In₂Ti₆O (Fm-3m) was studied in PBEsol+DMFT, where its largest lasting moment of a d shell in the paramagnet equals 0.200 μB and its largest instantaneous moment of a d shell equals 1.667 μB.

Within PBEsol+DMFT, Fe₄Mn₃ (I4/mmm) is found to have a largest lasting moment of a d shell in the paramagnet of 1.683 μB and a largest instantaneous moment of a d shell of 2.551 μB.

Within PBEsol+DMFT, CdNi₄Y (F-43m) is found to have a largest lasting moment of a d shell in the paramagnet of 0.113 μB, a largest instantaneous moment of a d shell of 0.997 μB and a mass enhancement of the quasiparticles of 1.625.

LiLa2RuO6 (C2/m) was studied in PBEsol+DMFT, where its largest lasting moment of a d shell in the paramagnet equals 2.298 μB and its largest instantaneous moment of a d shell equals 2.623 μB.

Within PBEsol+DMFT, In₃Ni₂Mn (P4/mmm) is found to have a largest lasting moment of a d shell in the paramagnet of 3.439 μB and a largest instantaneous moment of a d shell of 3.594 μB.

Within PBEsol+DMFT, Co₂Mg (Fd-3m) is found to have a largest lasting moment of a d shell in the paramagnet of 0.666 μB, a largest instantaneous moment of a d shell of 1.512 μB and a mass enhancement of the quasiparticles of 2.312.

GaNb₂Cl₆ (C2/m) was studied in PBEsol+DMFT, where its largest lasting moment of a d shell in the paramagnet equals 0.020 μB, its largest instantaneous moment of a d shell equals 1.597 μB and its mass enhancement of the quasiparticles equals 1.116.

SrPbLa2CoTe2O12 (R3) (on the lattice of BaSrLa2CoTe2O12) was studied in PBEsol+DMFT, where its largest lasting moment of a d shell in the paramagnet equals 2.863 μB and its largest instantaneous moment of a d shell equals 2.890 μB.

Mn₂LaSi₂N (Cmmm) was studied in PBEsol+DMFT, where its largest lasting moment of a d shell in the paramagnet equals 2.007 μB and its largest instantaneous moment of a d shell equals 2.603 μB.

Within PBEsol+DMFT, CrO (P4₂/mmc) (constrained to the CuO lattice) is found to have a largest lasting moment of a d shell in the paramagnet of 3.728 μB and a largest instantaneous moment of a d shell of 3.817 μB.

Pt6FeCo5 (Immm) (on the lattice of Mn6FeCo5) was studied in PBEsol+DMFT, where its largest lasting moment of a d shell in the paramagnet equals 2.251 μB and its largest instantaneous moment of a d shell equals 2.564 μB.

CoPt2In3 (P-3m1) was studied in PBEsol+DMFT, where its largest lasting moment of a d shell in the paramagnet equals 1.093 μB, its largest instantaneous moment of a d shell equals 1.597 μB and its mass enhancement of the quasiparticles equals 2.890.

Within PBEsol+DMFT, BiNiAu₅ (P4/mmm) is found to have a largest lasting moment of a d shell in the paramagnet of 0.652 μB and a largest instantaneous moment of a d shell of 1.030 μB.

VSrF₆ (Fm-3m) was studied in PBEsol+DMFT, where its largest lasting moment of a d shell in the paramagnet equals 0.975 μB and its largest instantaneous moment of a d shell equals 1.372 μB.

ordered NbGa₀.₅Al₁.₅ (R-3m) was studied in PBEsol+DMFT, where its largest lasting moment of a d shell in the paramagnet equals 0.152 μB, its largest instantaneous moment of a d shell equals 1.754 μB and its mass enhancement of the quasiparticles equals 1.098.

Pb2FeNbO6 (Fm-3m) (+1.6% uniaxial strain along [110]) was studied in PBEsol+DMFT (remark: not the ground state), where its largest lasting moment of a d shell in the paramagnet equals 4.682 μB and its largest instantaneous moment of a d shell equals 4.712 μB.

Within PBEsol+DMFT, GaTi₅ (Cmmm) is found to have a largest lasting moment of a d shell in the paramagnet of 0.298 μB, a largest instantaneous moment of a d shell of 1.684 μB and a mass enhancement of the quasiparticles of 1.258.

Within PBEsol+DMFT, InRu₂Y₃ (P4/mmm) is found to have a largest lasting moment of a d shell in the paramagnet of 0.061 μB, a largest instantaneous moment of a d shell of 1.455 μB and a mass enhancement of the quasiparticles of 1.068.

Within PBEsol+DMFT, Co₆CrW (Pmm2) is found to have a largest lasting moment of a d shell in the paramagnet of 0.427 μB, a largest instantaneous moment of a d shell of 2.181 μB and a mass enhancement of the quasiparticles of 1.635.

Within PBEsol+DMFT, Al₃Co₂Fe₇ (Cm) is found to have a largest lasting moment of a d shell in the paramagnet of 2.237 μB and a largest instantaneous moment of a d shell of 2.554 μB.

PdPtFe₄ (F-43m) was studied in PBEsol+DMFT, where its largest lasting moment of a d shell in the paramagnet equals 2.002 μB and its largest instantaneous moment of a d shell equals 2.456 μB.

TaFeLaBaO₆ (I-4) (uniaxially strained by -2.4% along [100], zero transverse strain) was studied in PBEsol+DMFT, where its largest lasting moment of a d shell in the paramagnet equals 3.799 μB and its largest instantaneous moment of a d shell equals 3.830 μB.

TiNb2Cd (P42/mmc) was studied in PBEsol+DMFT, where its largest lasting moment of a d shell in the paramagnet equals 0.271 μB, its largest instantaneous moment of a d shell equals 1.785 μB and its mass enhancement of the quasiparticles equals 1.214.

Within PBEsol+DMFT, VW₂S₃Se₃ (Cm) (+1.5% equibiaxial strain in (100)) is found to have a largest lasting moment of a d shell in the paramagnet of 0.355 μB, a largest instantaneous moment of a d shell of 1.819 μB and a mass enhancement of the quasiparticles of 1.238.